First-principles data

1. ZnInGaO4 (indium gallium zinc oxide) (R3m), B_In center, under the most favourable growth conditions for the dopant, Δμ_B = -2.19 eV and Δμ_In = -0.02 eV relative to the elemental phases: r2SCAN with HSE06 band edges (remark: not checked against measurements) E_form at the VBM (q = +2) 1.68 eV, E_form at the VBM (q = 0) 2.96 eV, formation energy (EF = Eg/2) 2.96 eV